BiSbTe<sub>3</sub>, 2D slab, bilayer, one layer rotated by 180°, Te over deeper-lying Te
functional: DFT (LDA)
CBM depth below vacuum: 4.62 eV

molybdenum telluride MoTe<sub>2</sub>, 2D slab, 2L, θ = 180°, Te atop Mo
functional: DFT-r2SCAN
CBM depth below vacuum: 3.88 eV

tungsten selenide WSe<sub>2</sub>, 2D slab
functional: HSE06@PBE
CBM depth below vacuum: 3.10 eV

BiSbSeTe2, sheet, two layers, parallel, Te over Te
functional: PBEsol+D3
remark: doubtful
CBM depth below vacuum: 4.24 eV

Bi<sub>2</sub>Se<sub>2</sub>Te, 2D slab, bilayer, one layer rotated by 180°, Se directly above Se
functional: PBE+D3(BJ)
CBM depth below vacuum: 4.72 eV

bismuth sulfide Bi<sub>2</sub>S<sub>3</sub>, 2D slab, bilayer, one layer rotated by 180°, S directly above S
functional: DFT (LDA)
CBM depth below vacuum: 5.62 eV

WSSe, 2D slab, 2L, θ = 180°, Se atop W
functional: LDA+SOC
remark: doubtful
CBM depth below vacuum: 5.01 eV

SnS2, sheet
functional: DFT (LDA)
CBM depth below vacuum: 5.51 eV

Ge<sub>2</sub>SbBiSe<sub>5</sub>, 2D slab, bilayer, parallel stacking, Se over Sb
functional: r²SCAN+rVV10
remark: doubtful
CBM depth below vacuum: 4.60 eV

Zn2PI, sheet, two layers, parallel, I over I
functional: PBE+D3
remark: doubtful
CBM depth below vacuum: 3.71 eV

ordered GaSe<sub>0.5</sub>S<sub>0.5</sub>, 2D slab
functional: PBE+D3+SOC
remark: doubtful
CBM depth below vacuum: 3.65 eV

GeSc2Se2Te2, sheet
functional: DFT (LDA)
remark: doubtful
CBM depth below vacuum: 5.24 eV